PBEsol gives GeTaSi2C3Sn (Cm, monoclinic) a formation energy of 0.38 eV per atom.